Compound; Space group; Case; Method; Remark; Principal ¹⁷⁷Hf hyperfine value (smallest in size) [MHz]; Principal ¹⁷⁷Hf hyperfine value (middle in size) [MHz]; Principal ¹⁷⁷Hf hyperfine value (largest in size) [MHz]
monoclinic hafnia; #14; Rh_Hf defect, charge +1, spin 1, about C1 symmetry, nucleus: Hf with 7 O at 2.02 to 2.30 Å, 3.45 Å from the atom with the most spin; HSE; "hardly checked against measurements for such a metal; the isotropic part lacks core polarization"; 3.48; 3.62; 5.25